zincblende magnesium telluride
functional: GGA-PBE
average high-frequency dielectric constant: 5.496
zero-frequency electronic refractive index (directional average): 2.344
birefringence (n_e − n_o): 0.000